Calculated properties

## aqueous cleavage of the Si-O bond of Si(C(CH$_3$)$_3$)(OH)$_2$-OSiH$_3$ (a cluster model of a low-k film or a silane's monolayer) by HF, explicit solvation by 3 further H2O, 1 mol dm⁻³ etchant, by an associative mechanism
LC-ωPBE-D3(BJ)/SMD//B3LYP-D4 results
remark: this method missed its lab check
complexation free energy at 25 °C (reactant complex minus separated reactants): 20.5 kJ mol⁻¹
Gibbs free energy of the first transition state (Si-F bond formation and H transfer) relative to the separated reactants at 25 °C: 82.4 kJ mol⁻¹
relative Gibbs energy of intermediate 1 (adduct, 25 °C, separated reactants = 0): 74.2 kJ mol⁻¹
Gibbs energy ΔG of the 2nd intermediate (addition complex) relative to the infinitely separated reactants at 25 °C: 63.1 kJ mol⁻¹
ΔG(separated reactants → product complex) at 25 °C: 13.8 kJ mol⁻¹

## Ge-H bond oxidation of GeH$_3$-H by H$_2$O$_2$/HCl in water, concerted oxidation pathway, 3 extra explicit waters, 1 mol L⁻¹ pre-associated etchant
ωB97M-V/SMD//B3LYP-D4 results
remark: this method missed its lab check
complexation free energy at 25 °C (reactant complex minus separated reactants): 23.3 kJ mol⁻¹
ΔG(separated reactants → product complex) at 25 °C: -359.4 kJ mol⁻¹